Calculated properties

| Compound | Case | Method | ¹³C hyperfine tensor eigenvalue with the smallest absolute value [MHz] | Principal ¹³C hyperfine coupling constant of intermediate magnitude [MHz] | Largest-magnitude principal value of the ¹³C hyperfine tensor [MHz] | Core-polarization contribution to the ¹³C isotropic hyperfine coupling constant [MHz] |
|---|---|---|---|---|---|---|
| 4H-silicon carbide | complex formed by vanadium substituting for silicon and chlorine substituting for carbon, 4H polytype, charge 0, spin 1, on the quasi-cubic site of C and the quasi-cubic site of Si, about Cs symmetry, nucleus: C with 3 Si at 1.84 Å and 1 V at 1.98 Å, 1.98 Å from the atom with the most spin, mean of 3 alike | DFT-HSE06 | -7.76 | -11.7 | -13.0 | 1.39 |
| cubic diamond (carbon) | Tc_C, charge 0, spin 1/2, about D2d symmetry, nucleus: C with 4 C at 1.52 to 1.55 Å, 3.92 Å from the atom with the most spin, mean of 4 alike | DFT-HSE06 | 2.85 | 2.92 | 5.04 | -0.38 |